Computed values

* tetragonal Sr2CaBN3 (space group P4/mmm, No. 123), (101) surface plane, terminated by a half-occupied layer of Ca, with Sr beneath, from the bulk band edges: DFT-r2SCAN conduction band minimum below the vacuum level 1.05 eV
* orthorhombic indium selenide (In2Se3) (space group Imm2, No. 44), Br replacing Se, Wyckoff position 2a at (0, 0, 0.28), chemical potentials most favourable to the defect: r2SCAN+rVV10 with HSE06 band edges E_form (EF at midgap) 0.29 eV
* monoclinic nickel manganese oxide (Ni2Mn3O8) (space group C2/m, No. 12), (110) surface plane, O-terminated, with O and Ni beneath, from the bulk band edges: r2SCAN+U ionisation energy 6.85 eV
* monoclinic rubidium actinium bismuth sulfide (Rb3Ac2BiS6) (space group C2/m, No. 12), Ac on the Rb site, Wyckoff position 4g (0, 0.33, 0): r2SCAN+rVV10 with HSE06 band edges (remark: further charges may be stable) 0–0 transition energy for hole capture starting from charge state +1 2.39 eV, relaxation energy for hole capture in charge state +1 0.97 eV, avg. phonon energy (h⁺ capture at q = +1) 19 meV, lower-bound Huang-Rhys factor for capture of a hole by the defect with charge +1 49.9, crossing-point barrier for nonradiative multiphonon hole capture by the center in charge state +1 0.53 eV, vertical emission energy for radiative hole capture by the +1 state 1.43 eV
* bixbyite In2O3, interstitial Al diffusion, q=+3: DFT-HSE06 (remark: this method missed its lab check) activation energy for 3D migration 1.75 eV
* trigonal scandium indium oxide (Sc4In2O9) (space group P-3c1, No. 165): DFT-r2SCAN convex hull distance ΔE_hull 45 meV per atom, cohesive energy Ec 6.24 eV atom⁻¹, D_calc 5.08 g/cm³
* tetragonal Hf2NbIn intermetallic (space group P4/mmm, No. 123), (101) surface plane, terminated by a half-occupied layer of Nb, with Hf beneath: DFT-r2SCAN surface energy γ 1.97 J/m²
* zinc-blende InP, O replacing P complexed with O replacing P: DFT-HSE06 (remark: shallow levels aren't counted) max. stable charge state 2 e, minimum stable charge 0 e